AM05 run on monoclinic yttrium gallium aluminum nitride (YGa₄AlN₆) (Cm), neutral Alᵢ, 36 atoms per supercell, pure elements as reference (remark: doubtful: it includes the strain energy of another functional's geometry) finished: formation energy = 6.34 eV
DFT-r2SCAN run on monoclinic scandium indium nitride (Sc₃In₂N₅) (C2/m), neutral In_Sc (site 2 of 2), 30 atoms per supercell, pure elements as reference (remark: doubtful: it includes the strain energy of another functional's geometry) finished: formation energy = 4.62 eV
DFT-PBE run on h-MgO (P63/mmc), neutral O vacancy, 32-atom cell, Mg-rich finished: formation energy = 0.95 eV
vdW-DF-cx run on triclinic BiSb₃Te₆ (P1), neutral Sb_Te (site 4 of 6), 30 atoms per supercell, pure elements as reference (remark: doubtful: it includes the strain energy of another functional's geometry) finished: formation energy = 0.47 eV
DFT-r2SCAN run on Cu3Al (Pmmm), neutral Cu vacancy (next to 4 Al and 8 Cu), 32-atom cell, Al-rich finished: formation energy = 0.77 eV
SevenNet-0 (machine-learned potential) run on monoclinic Hg₂ZnTeS₂ (Cm), neutral Hg_Te, 30 atoms per supercell, pure elements as reference finished: formation energy = 1.11 eV
MACE-MPA-0 (machine-learned potential) run on KTaO3 (P4/mmm), neutral O vacancy (site 1 of 2), under -1% of biaxial strain in the (001) plane, 30-atom cell, from the pure elements finished: formation energy = 5.61 eV
PET-OMat-S (machine-learned potential) run on hexagonal molybdenum niobium selenide (MoNbSe₄) (P-6m2), neutral Mo_Nb, 24 atoms per supercell, pure elements as reference (remark: doubtful: it includes the strain energy of another functional's geometry) finished: formation energy = 0.44 eV
SCAN run on trigonal magnesium cadmium zinc sulfide (Mg₂CdZn₃S₆) (P3m1), neutral V_S (site 2 of 6), 36 atoms per supercell, pure elements as reference (remark: doubtful: it includes the strain energy of another functional's geometry) finished: formation energy = 4.16 eV
DFT-PBEsol run on hexagonal yttrium scandium boride (YSc₃B₈) (P6/mmm), neutral V_B (site 2 of 2), 24 atoms per supercell, pure elements as reference finished: formation energy = 2.85 eV
DFT (LDA) run on IrCu2Al3 (Cmmm), neutral Al vacancy (8-fold site), 24-atom cell, from the pure elements (remark: doubtful: it includes the strain energy of another functional's geometry) finished: formation energy = 1.91 eV
DFT-PBEsol run on B2 RuAl (Pm-3m), neutral Al-on-Ru antisite, 32-atom cell, Al-rich (remark: doubtful: it includes the strain energy of another functional's geometry) finished: formation energy = -1.05 eV
DFT-PBE run on NaBiSeTe (R3m), neutral Bi-on-Te antisite, 28-atom cell, from the pure elements finished: formation energy = 1.70 eV
DFT-PBEsol run on trigonal Zn₃SSeTe (P3m1), neutral Zn_Te, 24 atoms per supercell, pure elements as reference finished: formation energy = 3.01 eV
PET-OMat-S (machine-learned potential) run on Cr2SeTe (P-3m1), neutral Te-on-Se antisite, 32-atom cell, from the pure elements finished: formation energy = 0.45 eV
AM05 run on monoclinic tantalum tungsten silicide (TaW₂Si₆) (C2/m), neutral V_W, 27 atoms per supercell, pure elements as reference (remark: doubtful: it includes the strain energy of another functional's geometry) finished: formation energy = 3.91 eV
DFT-PBE run on orthorhombic Li₃PS₂Se₂ (Fmm2), neutral S_Se, 32 atoms per supercell, pure elements as reference finished: formation energy = -0.34 eV
DFT-PBE run on tetragonal calcium nitride (CaN₂) (I4/mmm), neutral V_Ca, 24-site supercell, μ_N at the N-rich limit finished: formation energy = 0.85 eV
r²SCAN+D3(BJ) run on triclinic GaAl₆PAs₆ (P1), neutral P_As (site 6 of 6), 28 atoms per supercell, pure elements as reference (remark: doubtful: it includes the strain energy of another functional's geometry) finished: formation energy = -0.13 eV
DFT-PBE run on triclinic indium gallium aluminum phosphide (InGa₄AlP₆) (P1), neutral V_Ga (site 3 of 4), 24 atoms per supercell, pure elements as reference (remark: doubtful: it includes the strain energy of another functional's geometry) finished: formation energy = 4.00 eV
rVV10 run on NbMoTe4 (P-6m2), neutral Te vacancy (next to 3 Nb), 24-atom cell, from the pure elements finished: formation energy = 1.78 eV
rev-vdW-DF2 run on hexagonal NbMoS₂Se₂ (P-6m2), neutral Mo_Se, 24 atoms per supercell, pure elements as reference finished: formation energy = 3.68 eV
DFT-r2SCAN run on TiNbW2Al12 (I4/mmm), neutral Ti-on-W antisite, 32-atom cell, from the pure elements finished: formation energy = -1.36 eV
DFT-PBEsol run on C11b NbSi₂, neutral Si_Nb, 27-site supercell, μ_Si at the Si-rich limit finished: formation energy = 1.78 eV